cubic cobalt disilicide (Fm3̄m) (fluorite-type structure, in compression along [100], other stresses relaxed) was studied in DFT-r2SCAN (remark: past the first instability in r2SCAN), where its ε_trans (⊥ load, ⊥ [010]) at ε_axial = −14% equals 5.4 %, its ε_trans (⊥ load, ⊥ [010]) at ε_axial = −16% equals 6.3 %, its ε_trans (⊥ load, ⊥ [010]) at ε_axial = −18% equals 7.1 %, its ε_trans (⊥ load, ⊥ [010]) at ε_axial = −20% equals 8.0 %, its ε_trans (⊥ load, ⊥ [010]) at ε_axial = −22% equals 8.9 % and its ε_trans (⊥ load, ⊥ [010]) at ε_axial = −24% equals 10.0 %.

hexagonal gallium nitride (P6₃mc) (wurtzite structure, in tension along [2-1-13], other stresses relaxed) was studied in DFT-r2SCAN, where its transverse strain ε⊥ orthogonal to [011̄0] and the load under an applied tensile strain of 1% equals -0.3 %, its transverse strain ε⊥ orthogonal to [011̄0] and the load under an applied tensile strain of 2.5% equals -0.9 %, its transverse strain ε⊥ orthogonal to [011̄0] and the load under an applied tensile strain of 5% equals -1.7 %, its transverse strain ε⊥ orthogonal to [011̄0] and the load under an applied tensile strain of 7.5% equals -2.6 %, its transverse strain ε⊥ orthogonal to [011̄0] and the load under an applied tensile strain of 10% equals -3.5 % and its transverse strain ε⊥ orthogonal to [011̄0] and the load under an applied tensile strain of 12.5% equals -4.4 %.

Within DFT-r2SCAN, cubic nickel monoaluminide (Pm3̄m) (in tension along [111], other stresses relaxed) (remark: past the first instability in r2SCAN) is found to have a transverse strain along [11̄0] at 30% tensile strain of -5.7 %.

Within DFT-r2SCAN, rhombohedral alumina (R3̄c) (corundum-type structure, in compression along [0001], other stresses relaxed) is found to have a transverse strain along [21̄1̄0] at 12% compressive strain of 2.9 %, a transverse strain along [21̄1̄0] at 14% compressive strain of 3.5 %, a transverse strain along [21̄1̄0] at 16% compressive strain of 4.2 %, a transverse strain along [21̄1̄0] at 18% compressive strain of 4.8 %, a transverse strain along [21̄1̄0] at 20% compressive strain of 5.6 % and a transverse strain along [21̄1̄0] at 22% compressive strain of 6.4 %.

cubic tantalum nitride (Fm3̄m) (in tension along [111], other stresses relaxed) was studied in DFT-r2SCAN (remark: in r2SCAN the structure is unstable, or nearly so, even before it's strained), where its transverse strain along [11̄0] at 60% tensile strain equals -8.9 %.

cubic ruthenium monosilicide (Pm3̄m) (in tension along [111], other stresses relaxed) was studied in DFT-r2SCAN, where its transverse strain along [11̄0] at 1% tensile strain equals -0.4 %, its transverse strain along [11̄0] at 2.5% tensile strain equals -0.8 %, its transverse strain along [11̄0] at 5% tensile strain equals -1.6 % and its transverse strain along [11̄0] at 7.5% tensile strain equals -2.2 %.

cubic boron nitride (F4̄3m) (in tension along [111], other stresses relaxed) was studied in DFT-r2SCAN, where its transverse strain along [11̄0] at 1% tensile strain equals -0.1 %, its transverse strain along [11̄0] at 2.5% tensile strain equals -0.2 %, its transverse strain along [11̄0] at 5% tensile strain equals -0.3 %, its transverse strain along [11̄0] at 7.5% tensile strain equals -0.5 %, its transverse strain along [11̄0] at 8.8% tensile strain equals -0.6 % and its transverse strain along [11̄0] at 9.5% tensile strain equals -0.6 %.

Within DFT-r2SCAN, cubic indium phosphide (F4̄3m) (in compression along [100], other stresses relaxed) is found to have an ε_trans (⊥ load, ⊥ [010]) at ε_axial = −24% of 9.9 %, an ε_trans (⊥ load, ⊥ [010]) at ε_axial = −26% of 10.8 %, an ε_trans (⊥ load, ⊥ [010]) at ε_axial = −28% of 11.7 % and an ε_trans (⊥ load, ⊥ [010]) at ε_axial = −30% of 12.6 %.

An ordered alloy with Ga on 1 of 4 Al sites in aluminum nitride (P6₃mc) (wurtzite structure, neutral Al3GaN4 cell of symmetry P3m1, Ga fills whole (0001) planes, in tension along [0001], other stresses relaxed) was studied in DFT-r2SCAN, where its transverse strain ε⊥ orthogonal to [21̄1̄0] and the load under an applied tensile strain of 15% equals -1.2 %, its transverse strain ε⊥ orthogonal to [21̄1̄0] and the load under an applied tensile strain of 16.2% equals -1.2 % and its transverse strain ε⊥ orthogonal to [21̄1̄0] and the load under an applied tensile strain of 17.5% equals -1.1 %.

Within DFT-r2SCAN, Ru (P63/mmc) (under a constant hydrostatic tension of 2 GPa, in tension along [2-1-10], other stresses relaxed, stress and strain counted from the hydrostatic state) is found to have a transverse strain ε⊥ orthogonal to [0001] and the load under an applied tensile strain of 13.8% of -3.8 % and a transverse strain ε⊥ orthogonal to [0001] and the load under an applied tensile strain of 15% of -4.3 %.

cubic copper (Fm3̄m) (in tension along [111], other stresses relaxed) was studied in DFT-r2SCAN (remark: past the first instability in r2SCAN), where its transverse strain along [11̄0] at 22.5% tensile strain equals -3.0 %, its transverse strain along [11̄0] at 25% tensile strain equals -3.2 % and its transverse strain along [11̄0] at 27.5% tensile strain equals -3.3 %.

cubic titanium nitride (Fm3̄m) (in compression along [100], other stresses relaxed) was studied in DFT-r2SCAN (remark: past the first instability in r2SCAN), where its transverse strain along [010] at 14% compressive strain equals 3.3 %, its transverse strain along [010] at 16% compressive strain equals 3.9 %, its transverse strain along [010] at 18% compressive strain equals 4.9 %, its transverse strain along [010] at 20% compressive strain equals 5.7 %, its transverse strain along [010] at 22% compressive strain equals 6.5 % and its transverse strain along [010] at 24% compressive strain equals 7.7 %.

Within r2SCAN+rVV10, hexagonal carbon (P6₃/mmc) (graphitic structure, in tension along [10-10], other stresses relaxed) is found to have a transverse strain ε⊥ orthogonal to [1̄21̄0] and the load under an applied tensile strain of 1% of 0.0 %, a transverse strain ε⊥ orthogonal to [1̄21̄0] and the load under an applied tensile strain of 2.5% of 0.3 %, a transverse strain ε⊥ orthogonal to [1̄21̄0] and the load under an applied tensile strain of 5% of 0.4 %, a transverse strain ε⊥ orthogonal to [1̄21̄0] and the load under an applied tensile strain of 7.5% of 0.8 %, a transverse strain ε⊥ orthogonal to [1̄21̄0] and the load under an applied tensile strain of 10% of 0.9 % and a transverse strain ε⊥ orthogonal to [1̄21̄0] and the load under an applied tensile strain of 12.5% of 1.0 %.

cubic molybdenum (Im3̄m) (under a constant hydrostatic pressure of 4 GPa, in tension along [111], other stresses relaxed, stress and strain counted from the hydrostatic state) was studied in DFT-r2SCAN, where its transverse strain ε⊥ orthogonal to [11̄0] and the load under an applied tensile strain of 15% equals -4.3 %, its transverse strain ε⊥ orthogonal to [11̄0] and the load under an applied tensile strain of 17.5% equals -4.9 %, its transverse strain ε⊥ orthogonal to [11̄0] and the load under an applied tensile strain of 20% equals -5.5 %, its transverse strain ε⊥ orthogonal to [11̄0] and the load under an applied tensile strain of 22.5% equals -6.0 %, its transverse strain ε⊥ orthogonal to [11̄0] and the load under an applied tensile strain of 25% equals -6.7 % and its transverse strain ε⊥ orthogonal to [11̄0] and the load under an applied tensile strain of 27.5% equals -7.4 %.

cubic aluminum (Fm3̄m) (in compression along [100], other stresses relaxed) was studied in DFT-r2SCAN, where its transverse strain along [010] at 11.2% compressive strain equals 5.0 %, its transverse strain along [010] at 12% compressive strain equals 5.6 %, its transverse strain along [010] at 12.5% compressive strain equals 5.9 %, its transverse strain along [010] at 13% compressive strain equals 6.4 % and its transverse strain along [010] at 14% compressive strain equals 7.2 %.

Within DFT-r2SCAN, trigonal silica (P3₁21) (α-quartz structure, in tension along [10-10], other stresses relaxed) is found to have a transverse strain ε⊥ orthogonal to [1̄21̄0] and the load under an applied tensile strain of 12.5% of -5.1 %, a transverse strain ε⊥ orthogonal to [1̄21̄0] and the load under an applied tensile strain of 15% of -6.6 %, a transverse strain ε⊥ orthogonal to [1̄21̄0] and the load under an applied tensile strain of 17.5% of -8.1 %, a transverse strain ε⊥ orthogonal to [1̄21̄0] and the load under an applied tensile strain of 20% of -9.6 %, a transverse strain ε⊥ orthogonal to [1̄21̄0] and the load under an applied tensile strain of 22.5% of -11.1 % and a transverse strain ε⊥ orthogonal to [1̄21̄0] and the load under an applied tensile strain of 25% of -12.5 %.